Simulation summary

AgCuF₆ (R3̄, rhombohedral), (112̄0) slab, 5.2 Å film by HSE => calculated bandgap energy 2.04 eV
RuNi₄Al₅ (C2/m, monoclinic) by HSE => calculated bandgap energy 0.00 eV
Mg₂Zn₃Al₂ (C2/m, monoclinic), (110) slab, 11.1 Å film by r²SCAN => calculated bandgap energy 0.00 eV
Y₂Pt₄InAl (P3̄m1, trigonal), (101̄0) slab, 11.5 Å film by GGA-PBEsol => calculated bandgap energy 0.00 eV
HfTiB₄ (I4̄m2, tetragonal) by SCAN => calculated bandgap energy 0.00 eV
Ti₂Pd₅ (C2/c, monoclinic) by HSE => calculated bandgap energy 0.00 eV
SbAsSe₄ (Cm, monoclinic) by HSE06+D3(BJ) => calculated bandgap energy 1.15 eV
K₂CuVSe₄ (Fddd, orthorhombic), (100) slab, 4.2 Å film by HISS => calculated bandgap energy 1.77 eV